CdMgO4Sn2 [Pm, #6]
functional: MACE-MPA-0 (machine-learned potential)
lowest ω_opt(Γ) (< 0 if imaginary): 51.04 cm⁻¹

As3CsSn4 [P4/mmm, #123]
functional: PET-MAD-S 1.6 (machine-learned potential)
remark: doubtful: it relaxed to a cell whose proportions differ from the given one's by over 8%
lowest ω_opt(Γ) (< 0 if imaginary): -64.12 cm⁻¹

InN
functional: PBEsol
lowest ω_opt(Γ) (< 0 if imaginary): 83.55 cm⁻¹

GaP [R-3m, #166], -0.5% biaxial strain in the (11-20) plane
functional: PBEsol
lowest ω_opt(Γ) (< 0 if imaginary): 67.56 cm⁻¹

Al3C5Ti3 [P6_3/mmc, #194]
functional: PBEsol
lowest ω_opt(Γ) (< 0 if imaginary): 74.82 cm⁻¹

BiSbSe2Te, two-dimensional structure
functional: PBEsol
lowest ω_opt(Γ) (< 0 if imaginary): 46.84 cm⁻¹

NiSi2 [Fm-3m], +3% uniaxial strain along [001], other dimensions held
functional: PET-MAD-S 1.6 (machine-learned potential)
lowest ω_opt(Γ) (< 0 if imaginary): 286.1 cm⁻¹

CsAsF6 [R-3]
functional: PET-OMAD-S (machine-learned potential)
lowest ω_opt(Γ) (< 0 if imaginary): 55.39 cm⁻¹

GeSn [P6_3mc, #186], +2.4% biaxial strain in the (11-20) plane
functional: LDA
lowest ω_opt(Γ) (< 0 if imaginary): 38.98 cm⁻¹

Ag2CdSn [Fm-3m, #225]
functional: PBE
lowest ω_opt(Γ) (< 0 if imaginary): 76.15 cm⁻¹

GeO6Ti2 [C222, #21]
functional: PBE
lowest ω_opt(Γ) (< 0 if imaginary): -33.88 cm⁻¹
mean high-frequency relative permittivity: 3.238

HfO3Sr [P4mm, #99]
functional: PBEsol
remark: doubtful
lowest ω_opt(Γ) (< 0 if imaginary): 38.80 cm⁻¹

LaRuSi [P4/nmm, #129], -3% biaxial strain in the (001) plane
functional: SevenNet-0 (machine-learned potential)
lowest ω_opt(Γ) (< 0 if imaginary): 66.32 cm⁻¹

Ge3N8Zr3 [R-3m, #166]
functional: PBEsol
lowest ω_opt(Γ) (< 0 if imaginary): 91.56 cm⁻¹
mean high-frequency relative permittivity: 9.384
directionally averaged long-wavelength refractive index: 3.063

Cu2GaInO4 [P-3m1, #164], -1.2% biaxial strain in the (0001) plane
functional: MACE-MPA-0 (machine-learned potential)
lowest ω_opt(Γ) (< 0 if imaginary): 44.53 cm⁻¹

BiMg [P-6m2, #187], -1% biaxial strain in the (0001) plane
functional: LDA
lowest ω_opt(Γ) (< 0 if imaginary): 112.8 cm⁻¹

Ga2InO6Sc [P3m1, #156], at 4 GPa
functional: PBEsol
lowest ω_opt(Γ) (< 0 if imaginary): 79.59 cm⁻¹
mean high-frequency relative permittivity: 4.589
directionally averaged long-wavelength refractive index: 2.142
signed birefringence (nε − nω): -0.031

GeI6Rb2Sn [P4/mmm, #123]
functional: PET-OMAD-S+D3(BJ) (machine-learned potential)
lowest ω_opt(Γ) (< 0 if imaginary): -56.12 cm⁻¹

P, sheet, +1.6% biaxial strain in its plane
functional: vdW-DF-C09
lowest ω_opt(Γ) (< 0 if imaginary): 124.9 cm⁻¹

Pb2ZrTiO6 [Pmm2], started as Pmm2
functional: MACE-MPA-0 (machine-learned potential)
lowest ω_opt(Γ) (< 0 if imaginary): 37.41 cm⁻¹

α-CaF2
functional: PET-OMat-S (machine-learned potential)
lowest ω_opt(Γ) (< 0 if imaginary): 234.9 cm⁻¹

NTi, +1.5% biaxial strain in the (110) plane, other dimensions held
functional: GFN1-xTB (tight binding)
lowest ω_opt(Γ) (< 0 if imaginary): 245.8 cm⁻¹

cubic GeMg2, on the lattice of Mg2Si
functional: MACE-MPA-0 (machine-learned potential)
lowest ω_opt(Γ) (< 0 if imaginary): 217.1 cm⁻¹

wurtzite SeZn, +2% biaxial strain in the (0001) plane
functional: PET-MAD-S 1.6 (machine-learned potential)
lowest ω_opt(Γ) (< 0 if imaginary): 54.85 cm⁻¹